Formula & Symmetry & System & Theory & Result \\
\hline
tetragonal SnMg₂SiN₄ & I4̄, tetragonal & +1.5% uniaxial strain along [100], other dimensions held & HSE06@PBE & calculated electronic band gap 3.42 eV \\
orthorhombic zirconium germanate & Pmn2₁, orthorhombic & +1.5% biaxial strain in the (100) plane & DFT-r2SCAN & calculated lowest direct bandgap 2.426 eV \\
trigonal HfVSSe₃ & P3m1, trigonal & - & PBE+D3(BJ) & net magnetic moment μ 0.17 Bohr magnetons per atom \\
monoclinic Sn₂TiZrS₈ & P2/m, monoclinic & - & PBE+D3(BJ) & DOS near E_F (about ±0.4 eV) 0.149 states/eV per atom \\